Calculated properties

When F on O's site in Si2ON2 (space group Cmc21) is calculated with r²SCAN, the Bader charge on F for defect charge state q = +1 is -0.93 e and the Bader charge on F for defect charge state q = -1 is -0.89 e.